First-principles data

an adlayer of NH on Mo(111), 1.2 nm² cell by rev-vdW-DF2 -> surface work function at 7.5 adsorbates/nm² 3.10 eV, q_Bader per adsorbate (average, 7.5 nm⁻²) -0.97 e
clean Ru(0001) surface, inhibitor layer of HCOOH (bound by HCOOH → CHO2* + ½ H2), 1.57 nm² supercell, coverage of 0.6 molecules/nm² by r²SCAN+rVV10 -> E_vac − EF 4.92 eV